Simulation summary

With PBEsol, we obtain for ZrO2 (polar orthorhombic Pca2₁) doped with Al on 6.25% of the cation sublattice and charge-balanced by vacancies on 1.56% of O sites (uniform switching through the tetragonal structure, (001) film, ε_biax = -3%, one quasirandom Zr30Al2O63 cell) (remark: the same calculation in r2SCAN+rVV10 missed its lab check; real films switch at far lower fields) an intrinsic coercive field from max. dE/dP along the path, forward switching of 9.5 MV/cm and an intrinsic switching field from the maximum slope of the energy path, backward of 6.4 MV/cm.

Calculations on wurtzite GaN co-doped with Ca (4.17% of cation sites) and Nb (2.08% of cation sites) (fully relaxed, one Ga45Ca2NbN48 SQS, uniform switching through the layered hexagonal (P6_3/mmc) structure) with r2SCAN (remark: the same calculation in r2SCAN+rVV10 missed its lab check; real films switch at far lower fields) yield an intrinsic coercive field from max. dE/dP along the path, forward switching of 36.4 MV/cm and an intrinsic switching field from the maximum slope of the energy path, backward of 36.5 MV/cm.

Calculations on polar orthorhombic (Pca21) Hf0.5Zr0.5O2 with Ge on 3.12% of the cation sites (stress-free, one quasi-random Zr16Hf15GeO64 cell, uniform polarization reversal with the polar and spacer layers swapping roles) with r2SCAN (remark: the same calculation in r2SCAN+rVV10 missed its lab check; another path to the same state is lower; real films switch at far lower fields) yield an intrinsic coercive field from max. dE/dP along the path, forward switching of 11.4 MV/cm and an intrinsic switching field from the maximum slope of the energy path, backward of 11.3 MV/cm.

With r2SCAN, we obtain for layered Al-doped Pca2₁ HfO2, Al on 12.5% of cation sites filling adjacent cation planes ⊥ b in turn, with compensating vacancies on 3.12% of O sites (zero stress, Hf28Al4O62 supercell, homogeneous polarization switching via the tetragonal phase) (remark: the same calculation in r2SCAN+rVV10 missed its lab check; the tetragonal structure is distorted; real films switch at far lower fields) an intrinsic coercive field from max. dE/dP along the path, forward switching of 31.4 MV/cm and an intrinsic switching field from the maximum slope of the energy path, backward of 14.2 MV/cm.